MS-B86bl gives the neutral V(Ca) defect in Al1 Ca1 Si1 Zn2 (space group I-4m2) (25-atom host supercell, chemical potentials taken from the elemental phases) (remark: doubtful: it includes the strain energy of another functional's geometry) a defect formation energy of 2.72 eV. DFT-HSE06 gives the Fe(Ta) defect in Ba2 La1 O6 Ta1 (space group R-3) (site fraction 1/4) a calculated widest gap in the density of states around E_F of 2.301 eV, a calculated gap between the highest occupied and lowest unoccupied levels of 2.301 eV, a net spin magnetic moment per cell of 3 Bohr magnetons and a largest local magnetic moment (spin contribution) of 2.932 Bohr magnetons.